TiSe3 in Cmcm (+2.4% biaxial strain in the (010) plane, other dimensions held) was studied in GFN1-xTB (tight binding), where its electronic DOS in a window of about ±0.2 eV centered on the Fermi energy equals 0.169 states/eV per atom, its E(ε) − E(0) equals 8.709 meV atom⁻¹ and its ⟨σ_∥⟩ (tension positive) equals 3.215 GPa.
Within HSE06, Ag₅Eu₄Sr in No. 123 (in the unit cell of SrCa₄Ag₅) (remark: doubtful) is found to have an electronic DOS in a window of about ±0.2 eV centered on the Fermi energy of 0.585 states/eV per atom.
Within GAM, PtLuCd₂ in No. 63 (in the unit cell of Cd₂LaPt) is found to have an electronic DOS in a window of about ±0.2 eV centered on the Fermi energy of 0.476 states/eV per atom.
Within r2SCAN, AgSiBi₂Te₄ in No. 10 (at a pressure of 2 GPa) is found to have an electronic DOS in a window of about ±0.2 eV centered on the Fermi energy of 0.520 states/eV per atom.
platinum in No. 166 (biaxially strained by +2% in the (0001) plane) was studied in MS2, where its electronic DOS in a window of about ±0.2 eV centered on the Fermi energy equals 1.947 states/eV per atom and its mean carrier speed at the Fermi energy equals 3.157 10⁵ m/s.
Within HSE06, PbTiScN in No. 164 is found to have an electronic DOS in a window of about ±0.2 eV centered on the Fermi energy of 0.368 states/eV per atom, a G_VRH of 79.11 GPa, an E_Hill of 195.8 GPa, a C11 of 255.9 GPa, a C12 of 84.44 GPa and a C13 of 51.78 GPa.
AgIn5 in Cmmm was studied in PBEsol, where its electronic DOS in a window of about ±0.2 eV centered on the Fermi energy equals 0.420 states/eV per atom.
Within HISS, Co3Ag3Cu in Cm is found to have an electronic DOS in a window of about ±0.2 eV centered on the Fermi energy of 0.221 states/eV per atom, a spin polarization near the Fermi level of -14.74 % and a highest spin magnetic moment among all atomic sites of 2.365 Bohr magnetons.
Within LDA, ZrRuCoAl in F-43m is found to have an electronic DOS in a window of about ±0.2 eV centered on the Fermi energy of 0.165 states/eV per atom and a mean carrier speed at the Fermi energy of 3.593 10⁵ m/s.
Within WC, body-centered cubic niobium (-2% strain applied along the [001] axis) is found to have an electronic DOS in a window of about ±0.2 eV centered on the Fermi energy of 1.570 states/eV per atom and a mean carrier speed at the Fermi energy of 5.414 10⁵ m/s.
Within r2SCAN, NbMoHf in No. 129 is found to have an electronic DOS in a window of about ±0.2 eV centered on the Fermi energy of 1.151 states/eV per atom, a C11 of 269.0 GPa, a C12 of 108.5 GPa, a C13 of 109.9 GPa, a C33 of 230.8 GPa and a C44 of -6.64 GPa.
Within revTPSS, MgPt4Zn3 in I4/mmm is found to have an electronic DOS in a window of about ±0.2 eV centered on the Fermi energy of 0.225 states/eV per atom.
MnPt3Pd in Imm2 was studied in r²SCAN-L (remark: not the ground state), where its electronic DOS in a window of about ±0.2 eV centered on the Fermi energy equals 1.107 states/eV per atom, its spin polarization near the Fermi level equals 17.97 % and its highest spin magnetic moment among all atomic sites equals 3.852 Bohr magnetons.
V₅Te₄ in No. 87 was studied in r2SCAN (remark: doubtful), where its electronic DOS in a window of about ±0.2 eV centered on the Fermi energy equals 0.231 states/eV per atom, its spin polarization near the Fermi level equals 10.15 % and its highest spin magnetic moment among all atomic sites equals 2.418 Bohr magnetons.
Within HSE06, Cu₇Rh in No. 225 is found to have an electronic DOS in a window of about ±0.2 eV centered on the Fermi energy of 0.309 states/eV per atom, a G_VRH of 47.63 GPa, an E_Hill of 128.8 GPa, a C11 of 177.9 GPa, a C12 of 127.7 GPa and a C44 of 73.07 GPa.
Within r2SCAN, ZnNi₃ in No. 139 (remark: doubtful: the average over energy may be far from the value at the Fermi level itself, and can even change the other way) is found to have an electronic DOS in a window of about ±0.2 eV centered on the Fermi energy of 0.854 states/eV per atom.
Within r²SCAN+SOC, CaIrInSn in Cmc21 (at 2 GPa) is found to have an electronic DOS in a window of about ±0.2 eV centered on the Fermi energy of 0.429 states/eV per atom.
SnCr in No. 19 was studied in r2SCAN, where its electronic DOS in a window of about ±0.2 eV centered on the Fermi energy equals 0.488 states/eV per atom and its highest spin magnetic moment among all atomic sites equals 3.685 Bohr magnetons.
L12 SnPt₃ in No. 221 (+1% strain applied along the [111] axis) was studied in r²SCAN-L, where its electronic DOS in a window of about ±0.2 eV centered on the Fermi energy equals 0.303 states/eV per atom, its mean carrier speed at the Fermi energy equals 2.916 10⁵ m/s, its E(ε) − E(0) equals 0.886 meV atom⁻¹ and its uniaxial normal stress (compression negative) equals 1.774 GPa.
Sn₅Ir₂Ba in No. 71 was studied in PBEsol, where its electronic DOS in a window of about ±0.2 eV centered on the Fermi energy equals 0.408 states/eV per atom.
Within LDA, MoVS₂Se₂ in No. 12 is found to have an electronic DOS in a window of about ±0.2 eV centered on the Fermi energy of 0.518 states/eV per atom.
Within MS1, V4NbGa3 in I4/mmm is found to have an electronic DOS in a window of about ±0.2 eV centered on the Fermi energy of 1.227 states/eV per atom.
W4Ni in I4/m was studied in PBEsol, where its electronic DOS in a window of about ±0.2 eV centered on the Fermi energy equals 0.943 states/eV per atom.
Pd2Pt6Zr in Imm2 was studied in r²SCAN+SOC, where its electronic DOS in a window of about ±0.2 eV centered on the Fermi energy equals 0.830 states/eV per atom.
Ag₄Ni₂PtCo in No. 107 was studied in optB88-vdW, where its electronic DOS in a window of about ±0.2 eV centered on the Fermi energy equals 1.152 states/eV per atom, its spin polarization near the Fermi level equals -60.94 % and its highest spin magnetic moment among all atomic sites equals 1.772 Bohr magnetons.
Within optB88-vdW, MnLaBaO₄ in No. 107 is found to have an electronic DOS in a window of about ±0.2 eV centered on the Fermi energy of 0.163 states/eV per atom, a spin polarization near the Fermi level of 76.22 % and a highest spin magnetic moment among all atomic sites of 3.595 Bohr magnetons.
Ir₂SrSi₂ in No. 139 (-1.5% strain applied along the [100] axis) was studied in PBEsol, where its electronic DOS in a window of about ±0.2 eV centered on the Fermi energy equals 0.283 states/eV per atom, its E(ε) − E(0) equals 2.938 meV atom⁻¹ and its uniaxial normal stress (compression negative) equals -3.502 GPa.
Mn7Fe in Fm-3m was studied in LDA (VWN), where its electronic DOS in a window of about ±0.2 eV centered on the Fermi energy equals 1.449 states/eV per atom.
iodine in No. 139 was studied in LDA, where its electronic DOS in a window of about ±0.2 eV centered on the Fermi energy equals 0.503 states/eV per atom and its mean carrier speed at the Fermi energy equals 12.34 10⁵ m/s.
Al₃Ru₇ in No. 12 (at a pressure of 2 GPa) was studied in PBEsol, where its electronic DOS in a window of about ±0.2 eV centered on the Fermi energy equals 0.770 states/eV per atom.
AuPd in No. 166 (biaxially strained by -1.5% in the (112̄0) plane) was studied in PBEsol, where its electronic DOS in a window of about ±0.2 eV centered on the Fermi energy equals 0.733 states/eV per atom, its mean carrier speed at the Fermi energy equals 4.700 10⁵ m/s, its E(ε) − E(0) equals 5.417 meV atom⁻¹ and its ⟨σ_∥⟩ (tension positive) equals -3.725 GPa.
NiIrP in No. 129 was studied in TM, where its electronic DOS in a window of about ±0.2 eV centered on the Fermi energy equals 0.099 states/eV per atom.